Task: estimate the r2SCAN meta-GGA result for RbNp3O9 in Pm.
Answer: E_form -3.0 eV/atom

Q: What does r2SCAN meta-GGA give for monoclinic iron arsenide (Fe₅As) in No. 12?
A: The E_form is 0.0 eV/atom.

Q: What does r2SCAN meta-GGA give for orthorhombic cesium erbium copper selenide (CsEr₂Cu₃Se₅) in No. 63?
A: The E_form is -1.3 eV/atom.

Task: estimate the r2SCAN+rVV10 result for monoclinic lanthanum ruthenium selenide (La₆RuSe₅) in No. 12.
Answer: E_form -1.9 eV/atom

Task: estimate the r2SCAN meta-GGA result for rhombohedral Mg-Pd-Ag compound Mg₄PdAg₂ in No. 166.
Answer: E_form -0.3 eV/atom

Task: estimate the r2SCAN meta-GGA result for orthorhombic sodium palladium sulfide (Na₂Pd₃S₄) in No. 70.
Answer: E_form -0.7 eV/atom

Task: estimate the r2SCAN meta-GGA result for rhombohedral lithium cerium neptunium sulfide (Li₄CeNp₃S₈) in No. 166.
Answer: E_form -1.9 eV/atom

Q: What does r2SCAN meta-GGA give for orthorhombic Mg-Zn-Al compound MgZn₆Al₂ in No. 71?
A: The E_form is 0.0 eV/atom.